Simulation summary

formula & symmetry & case & functional & remark & result \\
\hline
Al2O3 on Si(001) & - & Si atom (bonded to 2 O at 1.70 to 1.72 Å and 2 Si at 2.34 to 2.36 Å; 4.4 Å from the defect's centre; 0.6 Å into the Si from the interface) at interstitial H (charge +1; 1.5 Å into the amorphous Al2O3 from the interface) in a stack & HSE06 ΔSCF & atoms' shifts narrowly missed their lab check; one small model of the interface; the frozen core made Si's shifts 12% too large in test molecules & Si 2p XPS chemical shift from the mean binding energy inside the defect-free silicon 2.53 eV \\
(100)-oriented orthorhombic Hf0.5Zr0.5O2 on amorphous SiO2 & - & Si atom (bonded to 4 O at 1.57 to 1.68 Å; 2.8 Å from the defect's centre; 1.0 Å into the amorphous SiO2 from the interface) at an O vacancy with added F (charge +1; 0.4 Å into the orthorhombic Hf0.5Zr0.5O2 from the interface) in a stack & r²SCAN ΔSCF on HSE06 geometries & atoms' shifts narrowly missed their lab check; one small model of the interface; the alloy is an ordered stand-in; the frozen core made Si's shifts 12% too large in test molecules & ΔEB(Si 2p) relative to the same atom in the defect-free system 0.54 eV \\
SiO2/4H-SiC (polar faces, model 4) & - & Si atom (bonded to 3 C at 1.84 to 1.87 Å and 1 O at 1.85 Å; bonded to the added O; 3.3 Å into the 4H-SiC from the interface at the Si face (0001) of 4H-SiC) at a regular C-C bond with added O (charge +2; 0.9 Å into the 4H-SiC from the interface at the Si face (0001) of 4H-SiC) in a stack & r²SCAN ΔSCF on HSE06 geometries & atoms' shifts narrowly missed their lab check; one small model of the interface; atoms move off their sites; the passivant doesn't stay bonded at the defect; a bond of the stack has broken; the named bond stays whole, and another breaks; the frozen core made Si's shifts 12% too large in test molecules & ΔEB(Si 2p) relative to the same atom in the defect-free system 1.95 eV \\
4H-SiC & P63mc & S on C's site next to a vacancy of C, 4H polytype, charge +2, on the C site with 4 Si at 1.89 Å and the C site with 4 Si at 1.88 to 1.90 Å, atom: Si with 2 C at 1.87 Å, 1 S at 2.39 Å and 1 Si at 2.42 Å, 1.6 Å from the defect & HSE06 ΔSCF on r²SCAN geometries & such values missed their lab check; the frozen core may make Si's shifts 10 to 20% too large & silicon 2p core-electron binding energy minus its value at the same site in the defect-free lattice 0.95 eV; Si 2p BE shift referenced to the mean over Si sites in the pristine host 0.97 eV \\
SiO2 on Si(110) & - & Si atom (bonded to 1 O at 1.72 Å, 1 H at 1.73 Å and 3 Si at 2.32 to 2.36 Å; bonded to the added H; 1.2 Å into the Si from the interface) at interstitial H (charge -1; 2.6 Å into the Si from the interface) in a stack & HSE06 ΔSCF & atoms' shifts narrowly missed their lab check; one small model of the interface; the frozen core made Si's shifts 12% too large in test molecules & ΔEB(Si 2p) relative to the same atom in the defect-free system -1.07 eV \\
amorphous HfO2 on amorphous SiO2 & - & Si atom (bonded to 4 O at 1.61 to 1.66 Å; bonded to the added O; 0.9 Å into the amorphous SiO2 from the interface) at interstitial O (charge -2; 0.3 Å into the amorphous SiO2 from the interface) in a stack & r²SCAN ΔSCF on HSE06 geometries & atoms' shifts narrowly missed their lab check; one small model of the interface; includes a wider rearrangement of the stack; atoms move off their sites; the frozen core made Si's shifts 12% too large in test molecules & Si 2p BE shift (reference: mean peak position inside the amorphous SiO2, defect absent) -0.42 eV \\
Al0.25Ga0.75N with Si3N4 films on its polar faces & - & Si atom (bonded to 4 N at 1.70 to 1.78 Å; 3.4 Å from the defect's centre; 3.2 Å into the amorphous Si3N4 from the interface at the N face (000-1) of Al0.25Ga0.75N) at an N vacancy (charge +1; 4.0 Å into the amorphous Si3N4 from the interface at the N face (000-1) of Al0.25Ga0.75N) in a stack & r²SCAN ΔSCF on HSE06 geometries & atoms' shifts narrowly missed their lab check; one small model of the interface; the frozen core made Si's shifts 12% too large in test molecules & ΔEB(Si 2p) relative to the same atom in the defect-free system 1.01 eV \\
SiO2 on GaN(1-100) & - & Si atom (bonded to 3 O at 1.59 to 1.71 Å and 1 N at 1.73 Å; 3.1 Å from the defect's centre; 0.9 Å into the amorphous SiO2 from the interface) at a Ga dangling bond (backed by three N) with added H (charge +2; 0.3 Å into the amorphous SiO2 from the interface) in a stack & HSE06 ΔSCF & atoms' shifts narrowly missed their lab check; one small model of the interface; the passivant doesn't stay bonded at the defect; a bond of the stack has broken; the defect has rebonded away from its first site; the frozen core made Si's shifts 12% too large in test molecules & ΔEB(Si 2p) relative to the same atom in the defect-free system 2.05 eV \\